First-principles data

- silver lutetium magnesium telluride (Ag2Lu2MgTe5) (R3m, rhombohedral): HSE06 calculated band gap 1.64 eV
- Mn3(BO3)2 (Pnnm): r²SCAN+U bulk modulus 130 GPa